DFT results

Calculations on a (100) slab of tetragonal silver(II) sulfate (AgSO₄) in I4̄, no. 82 (11.7 Å thick film) with HSE06 hybrid DFT yield a DOS near E_F (about ±0.2 eV) of 0.419 states/eV per atom.